Formula; Case; Functional; Remark; Core-level Ti 2p3/2 binding energy (from the Fermi level, calibrated to one measured line) [eV]
clean TiN(100); "surface Ti atom (bonded to 5 N, and to C of the adsorbate; 0.1 Å below the adsorbate-free surface's top heavy atom; one of 4 alike) beside intact adsorbed CoCp(CO)2, adsorbate coverage of 0.86 per nm²"; RPBE ΔSCF on r²SCAN+rVV10 geometries; "its lab check passed, but had no case like this; partly dissociated, with a bond stretched by over 18%; its calibration, in a metal, may not carry over"; 454.89